Computed values

At the PBEsol on HSE06 geometries level, Ir on Ga's site in wurtzite GaN in P63mc (charge +1, spin 1/2, about Cs symmetry) shows a net spin on all the Ga atoms of 0.08 electrons, a net spin on all the Ir atoms of 0.51 electrons and a net spin on all the N atoms of 0.41 electrons.

According to HSE06 hybrid DFT, Hf on the Ga site in GaP (charge state -1, S = 1, approximately C_3v symmetry) has a net spin on all the Ga atoms of 0.46 electrons, a net spin on all the Hf atoms of 0.94 electrons and a net spin on all the P atoms of 0.60 electrons.

At the r²SCAN on HSE06 geometries level, W on In's site next to a vacancy of In in InGaZnO4 in P2/m (Ga and Zn ordered in rows, charge -1, spin 1/2, on the In site with 6 O at a mean 2.19 Å and the In site with 6 O at a mean 2.19 Å, about C1 symmetry) (remark: sensitive to the k-mesh) shows a net spin on all the Ga atoms of 0.01 electrons, a net spin on all the In atoms of 0.05 electrons, a net spin on all the O atoms of 0.20 electrons, a net spin on all the W atoms of 0.74 electrons and a net spin on all the Zn atoms of 0.00 electrons.